compound	case	functional	remark	QCC C_Q for In-115 [MHz]
amorphous In-Ga oxide (In:Ga = 3:1)	In atom (bonded to 6 O; to 7 O without the defect; 2.59 Å from the defect) at an O vacancy (charge +2; the missing O was bonded to 2 In and 2 Ga; nearest metals Ga at 2.0 Å, Ga at 2.1 Å, In at 2.6 Å, In at 2.7 Å and In at 3.6 Å)	HSE06 on r2SCAN geometries	such values missed their lab check, which had only other elements; a learned potential made the glass	216